Q: What does HSE06 hybrid DFT give for CsKS2 (space group P-62m) (remark: doubtful: it includes the strain energy of another functional's geometry)?
A: The energy relative to the composition-weighted average of KS and CsS in their P6̄2m forms is 10.15 meV atom⁻¹.